Calculated properties

formula  case  functional  remark  result
bare α-MoO3(010)  ligand transfer O* + SOCl2 → O-SOCl* + Cl*, which hands Cl to a top Mo atom (originally bonded to 6 O), 1.29 nm² cell  transition-state theory on r²SCAN+rVV10  not checked against measurements; a lower path may exist; the slab may be too thin  base-10 logarithm of the forward rate per unoccupied site in s⁻¹, from the gas at 1 Torr, 150 °C -18.7; base-10 logarithm of the forward rate per unoccupied site in s⁻¹, from the gas at 1 Torr, 250 °C -15.1; base-10 logarithm of the forward rate per unoccupied site in s⁻¹, from the gas at 1 Torr, 350 °C -12.6; lg(k/s⁻¹) at 150 °C, reactant already adsorbed -10.2; lg(k/s⁻¹) at 250 °C, reactant already adsorbed -6.1; lg(k/s⁻¹) at 350 °C, reactant already adsorbed -3.3
(101) surface of α-cristobalite SiO2 with a single-silanol density of 4.9 nm⁻²  etch step (*O)2SiF2 + CHF3(g) → (*O)SiF3 + *OCHF2 (CHF3 breaking the Si-O back bond; once the site has reacted with 1 HF), 1.63 nm² surface cell  transition-state theory on RPBE//r²SCAN+rVV10  r2SCAN+rVV10 missed its lab check on barriers  log10 of the forward rate per vacant site (s⁻¹) from the gas at a reactant partial pressure of 1 Torr and 25 °C -46.3; log10 of the forward rate per vacant site (s⁻¹) from the gas at a reactant partial pressure of 1 Torr and 250 °C -25.8; log10 of the forward rate per vacant site (s⁻¹) from the gas at a reactant partial pressure of 1 Torr and 600 °C -14.7
Si0.5Ge0.5(100) (2×1) reconstruction with one H on each atom of the dimers  etch step (*Ge)2(*GeH)SiH + HF(g) → (*Ge)2SiHF + *GeH2 (HF breaking the Si-Ge dimer bond), site with one Si atom initially bonded to one H (1.49 Å) and three Ge (2.38, 2.39, 2.44 Å), 1.22 nm² surface cell  transition-state theory on HSE06-D3(BJ)//r²SCAN+rVV10  r2SCAN+rVV10 missed its lab check on barriers; one random arrangement of the alloy  base-10 logarithm of the forward rate per unoccupied site in s⁻¹, from the gas at 1 Torr, 25 °C -19.1; base-10 logarithm of the forward rate per unoccupied site in s⁻¹, from the gas at 1 Torr, 250 °C -9.4; base-10 logarithm of the forward rate per unoccupied site in s⁻¹, from the gas at 1 Torr, 600 °C -4.2; lg(k/s⁻¹) at 25 °C, reactant already adsorbed -12.8; lg(k/s⁻¹) at 250 °C, reactant already adsorbed -2.1
Si(111) with every top Si atom bearing a single F  etch step (*Si)3Si• + BCl3(g) → (*Si)3SiCl + BCl2(g) (the dangling bond taking Cl from BCl3), 1.15 nm² surface cell  transition-state theory on r²SCAN+rVV10  this method missed its lab check on barriers; semilocal DFT tends to lower or remove radicals' barriers; the products lie above the transition state  base-10 logarithm of the forward rate per unoccupied site in s⁻¹, from the gas at 1 Torr, 25 °C -10.7; base-10 logarithm of the forward rate per unoccupied site in s⁻¹, from the gas at 1 Torr, 250 °C -5.0; base-10 logarithm of the forward rate per unoccupied site in s⁻¹, from the gas at 1 Torr, 600 °C -1.8; lg(k/s⁻¹) at 25 °C, reactant already adsorbed -4.3; lg(k/s⁻¹) at 250 °C, reactant already adsorbed 3.1; lg(k/s⁻¹) at 600 °C, reactant already adsorbed 7.0
β-Si3N4(0001) with 6.0 NH2 and 6.0 NH per nm²  etch step (*N)2SiF2 + H2O(g) → (*N)SiF2(OH) + *NH (H2O breaking the Si-N back bond; once the site has reacted with 1 HF; the site also has a dative bond to *NH2), 1.50 nm² cell  transition-state theory on ωB97M-V//r²SCAN+rVV10  r2SCAN+rVV10 missed its lab check on barriers; a higher saddle may lie on the way  base-10 logarithm of the forward rate per unoccupied site in s⁻¹, from the gas at 1 Torr, 25 °C -8.4; base-10 logarithm of the forward rate per unoccupied site in s⁻¹, from the gas at 1 Torr, 250 °C -4.2; base-10 logarithm of the forward rate per unoccupied site in s⁻¹, from the gas at 1 Torr, 600 °C -1.9; lg(k/s⁻¹) at 25 °C, reactant already adsorbed -6.2; lg(k/s⁻¹) at 250 °C, reactant already adsorbed 1.5; lg(k/s⁻¹) at 600 °C, reactant already adsorbed 5.5
clean GaAs(001) β2(2×4)  reaction Zn(CH3)2(g) → ZnCH3* + CH3* (dissociative adsorption) at the two atoms of one dimer (bare As and bare As), first-layer dimer, supercell area 2.55 nm²  transition-state theory on ωB97M-V//r²SCAN+rVV10  r2SCAN+rVV10 missed its lab check on barriers; a lower path may exist  log10 of the rate in s⁻¹ per unoccupied site for gas-phase reactant at 1 Torr crossing the barrier at 400 °C -9.2; log10 of the rate in s⁻¹ per unoccupied site for gas-phase reactant at 1 Torr crossing the barrier at 550 °C -7.1; log10 of the rate in s⁻¹ per unoccupied site for gas-phase reactant at 1 Torr crossing the barrier at 700 °C -5.5; common logarithm of the rate constant in s⁻¹ for the adsorbed reactant to cross the barrier at 400 °C -2.0; common logarithm of the rate constant in s⁻¹ for the adsorbed reactant to cross the barrier at 550 °C 0.6; common logarithm of the rate constant in s⁻¹ for the adsorbed reactant to cross the barrier at 700 °C 2.4
bare Al(111)  reaction Mo(CO)6 → Mo(CO)5* + CO* (dissociative adsorption), 1.10 nm² cell  transition-state theory on RPBE//r²SCAN+rVV10  r2SCAN+rVV10 missed its lab check on barriers  log10 of the rate in s⁻¹ per unoccupied site for gas-phase reactant at 1 Torr crossing the barrier at 100 °C -20.9; log10 of the rate in s⁻¹ per unoccupied site for gas-phase reactant at 1 Torr crossing the barrier at 200 °C -16.4; log10 of the rate in s⁻¹ per unoccupied site for gas-phase reactant at 1 Torr crossing the barrier at 300 °C -13.4; log10 of the rate in s⁻¹ per unoccupied site for gas-phase reactant at 1 Torr crossing the barrier at 400 °C -11.3
Cl-passivated Ge(110)  reaction GeH4(g) + Cl* → GeH3* + HCl(g) (exchange with a surface group; the two bonds swap partners) at a surface Ge atom, 1.36 nm² surface cell  transition-state theory on rev-vdW-DF2//r²SCAN+rVV10  not checked against measurements; includes the strain of a crowded layer  log10 of the rate in s⁻¹ per unoccupied site for gas-phase reactant at 1 Torr crossing the barrier at 300 °C -14.9; log10 of the rate in s⁻¹ per unoccupied site for gas-phase reactant at 1 Torr crossing the barrier at 400 °C -12.2; log10 of the rate in s⁻¹ per unoccupied site for gas-phase reactant at 1 Torr crossing the barrier at 500 °C -10.3; common logarithm of the rate constant in s⁻¹ for the adsorbed reactant to cross the barrier at 300 °C -8.5; common logarithm of the rate constant in s⁻¹ for the adsorbed reactant to cross the barrier at 400 °C -5.7; common logarithm of the rate constant in s⁻¹ for the adsorbed reactant to cross the barrier at 500 °C -3.6
fluorinated β-Ga2O3 (010) surface with an F coverage of 11.6 nm⁻²  ligand transfer F* + CCl4 → Cl* + CFCl3, which hands Cl to a top Ga atom (originally bonded to 3 F and 2 O), 1.37 nm² surface cell  transition-state theory on HSE06-D3(BJ)//r²SCAN+rVV10  r2SCAN+rVV10 missed its lab check on barriers; the saddle may be that of another motion; the surface is metastable, as it has a lower form  base-10 logarithm of the forward rate per unoccupied site in s⁻¹, from the gas at 1 Torr, 150 °C 0.8; base-10 logarithm of the forward rate per unoccupied site in s⁻¹, from the gas at 1 Torr, 250 °C 1.0; base-10 logarithm of the forward rate per unoccupied site in s⁻¹, from the gas at 1 Torr, 350 °C 1.2; lg(k/s⁻¹) at 150 °C, reactant already adsorbed 6.0; lg(k/s⁻¹) at 250 °C, reactant already adsorbed 7.3; lg(k/s⁻¹) at 350 °C, reactant already adsorbed 8.2
ZnF2(110)  ligand transfer F* + SiCl4 → Cl* + SiFCl3, which hands Cl to a top Zn atom (originally bonded to 5 F), 1.65 nm² surface cell  transition-state theory on HSE06-D3(BJ)//r²SCAN+rVV10  r2SCAN+rVV10 missed its lab check on barriers  base-10 logarithm of the forward rate per unoccupied site in s⁻¹, from the gas at 1 Torr, 150 °C 1.4; base-10 logarithm of the forward rate per unoccupied site in s⁻¹, from the gas at 1 Torr, 250 °C 1.4; base-10 logarithm of the forward rate per unoccupied site in s⁻¹, from the gas at 1 Torr, 350 °C 1.3; lg(k/s⁻¹) at 150 °C, reactant already adsorbed 4.5; lg(k/s⁻¹) at 250 °C, reactant already adsorbed 6.0; lg(k/s⁻¹) at 350 °C, reactant already adsorbed 7.0
bare InP(110)  etch step *In + *PH2 + HCl(g) → *In-Cl + PH3(g) (HCl turning PH2 into PH3; once the site has reacted with 2 HCl), 1.47 nm² cell  transition-state theory on HSE06-D3(BJ)//r²SCAN+rVV10  not checked against measurements; a higher saddle may lie on the way; the barrier may be largely the molecule's release from another site; the reference surface relaxed to a lower form  base-10 logarithm of the forward rate per unoccupied site in s⁻¹, from the gas at 1 Torr, 250 °C 2.3; base-10 logarithm of the forward rate per unoccupied site in s⁻¹, from the gas at 1 Torr, 600 °C 2.3; lg(k/s⁻¹) at 25 °C, reactant already adsorbed 1.1; lg(k/s⁻¹) at 250 °C, reactant already adsorbed 6.3; lg(k/s⁻¹) at 600 °C, reactant already adsorbed 9.0
H-covered AlN(0001)-2×2 with N adatoms  reaction Al(CH3)3(g) + H* → Al(CH3)2* + CH4(g) (exchange with a surface group; the molecule's C atom bonds to the surface group's H atom, and the rest of the molecule stays on the surface) at a surface N adatom, 1.00 nm² cell  transition-state theory on r²SCAN+rVV10  not checked against measurements  log10 of the rate in s⁻¹ per unoccupied site for gas-phase reactant at 1 Torr crossing the barrier at 1100 °C 0.4; log10 of the rate in s⁻¹ per unoccupied site for gas-phase reactant at 1 Torr crossing the barrier at 1350 °C 0.4; log10 of the rate in s⁻¹ per unoccupied site for gas-phase reactant at 1 Torr crossing the barrier at 1600 °C 0.4; base-10 logarithm of the rate constant (s⁻¹) at 1100 °C, with an intermediate as the initial state 7.5; base-10 logarithm of the rate constant (s⁻¹) at 1350 °C, with an intermediate as the initial state 8.3; base-10 logarithm of the rate constant (s⁻¹) at 1600 °C, with an intermediate as the initial state 8.9
amorphous InGaZnO4 with 6.9 OH per nm²  reaction O-AlMe2* + H2O → O-AlMe(OH)* + CH4 (co-reactant's ligand exchange; following O-H* + AlMe3 → O-AlMe2* + CH4; the grafted Al is bonded to one O and one OH of the surface), 1.16 nm² cell  transition-state theory on RPBE//r²SCAN+rVV10  r2SCAN+rVV10 missed its lab check on barriers; one patch of a glass that a learned potential made; other bonds change too; the barrier may be largely the molecule's release from another site  log10 of the rate in s⁻¹ per unoccupied site for gas-phase reactant at 1 Torr crossing the barrier at 100 °C -10.2; log10 of the rate in s⁻¹ per unoccupied site for gas-phase reactant at 1 Torr crossing the barrier at 200 °C -7.8; log10 of the rate in s⁻¹ per unoccupied site for gas-phase reactant at 1 Torr crossing the barrier at 300 °C -6.3; log10 of the rate in s⁻¹ per unoccupied site for gas-phase reactant at 1 Torr crossing the barrier at 400 °C -5.1; common logarithm of the rate constant in s⁻¹ for the adsorbed reactant to cross the barrier at 100 °C -1.5; common logarithm of the rate constant in s⁻¹ for the adsorbed reactant to cross the barrier at 200 °C 1.4
LaF3(0001)  ligand transfer F* + Si(CH3)4 → CH3* + SiF(CH3)3, which hands CH3 to a top La atom (originally bonded to 9 F), 1.33 nm² surface cell  transition-state theory on ωB97M-V//r²SCAN+rVV10  r2SCAN+rVV10 missed its lab check on barriers  base-10 logarithm of the forward rate per unoccupied site in s⁻¹, from the gas at 1 Torr, 150 °C -18.9; base-10 logarithm of the forward rate per unoccupied site in s⁻¹, from the gas at 1 Torr, 250 °C -15.1; base-10 logarithm of the forward rate per unoccupied site in s⁻¹, from the gas at 1 Torr, 350 °C -12.6; lg(k/s⁻¹) at 150 °C, reactant already adsorbed -13.2; lg(k/s⁻¹) at 250 °C, reactant already adsorbed -8.4; lg(k/s⁻¹) at 350 °C, reactant already adsorbed -5.1
fluorinated bixbyite In2O3(111), with 3.4 F per nm²  ligand transfer F* + SiHCl(CH3)2 → Cl* + SiHF(CH3)2, which hands Cl to a top In atom (originally bonded to 3 O and 3 F), 1.78 nm² cell  transition-state theory on r²SCAN+rVV10  this method missed its lab check on barriers  base-10 logarithm of the forward rate per unoccupied site in s⁻¹, from the gas at 1 Torr, 150 °C -3.9; base-10 logarithm of the forward rate per unoccupied site in s⁻¹, from the gas at 1 Torr, 250 °C -3.0; base-10 logarithm of the forward rate per unoccupied site in s⁻¹, from the gas at 1 Torr, 350 °C -2.4; lg(k/s⁻¹) at 150 °C, reactant already adsorbed 2.4; lg(k/s⁻¹) at 250 °C, reactant already adsorbed 4.3; lg(k/s⁻¹) at 350 °C, reactant already adsorbed 5.5
bare anatase TiO2(101)  etch step CH3Cl(g) → CH3 (on 1 O) + Cl (on 1 Ti) (CH3Cl breaking its C-Cl bond), 1.16 nm² cell  transition-state theory on ωB97M-V//r²SCAN+rVV10  not checked against measurements  base-10 logarithm of the forward rate per unoccupied site in s⁻¹, from the gas at 1 Torr, 25 °C -18.6; base-10 logarithm of the forward rate per unoccupied site in s⁻¹, from the gas at 1 Torr, 250 °C -9.9; base-10 logarithm of the forward rate per unoccupied site in s⁻¹, from the gas at 1 Torr, 600 °C -5.1; lg(k/s⁻¹) at 25 °C, reactant already adsorbed -17.5; lg(k/s⁻¹) at 250 °C, reactant already adsorbed -4.9; lg(k/s⁻¹) at 600 °C, reactant already adsorbed 1.8
clean Si(001)-(2×1) surface with one C substituted just below the reaction site  reaction Si2H6(g) → Si2H5* + H* (dissociative adsorption) at the two atoms of one dimer (bare Si and bare Si), 2.36 nm² surface cell  transition-state theory on r²SCAN+rVV10  this method missed its lab check on barriers  log10 of the rate in s⁻¹ per unoccupied site for gas-phase reactant at 1 Torr crossing the barrier at 400 °C 4.0; log10 of the rate in s⁻¹ per unoccupied site for gas-phase reactant at 1 Torr crossing the barrier at 600 °C 3.5; log10 of the rate in s⁻¹ per unoccupied site for gas-phase reactant at 1 Torr crossing the barrier at 800 °C 3.2; log10 of the rate in s⁻¹ per unoccupied site for gas-phase reactant at 1 Torr crossing the barrier at 1000 °C 3.0; common logarithm of the rate constant in s⁻¹ for the adsorbed reactant to cross the barrier at 400 °C 10.3; common logarithm of the rate constant in s⁻¹ for the adsorbed reactant to cross the barrier at 600 °C 10.6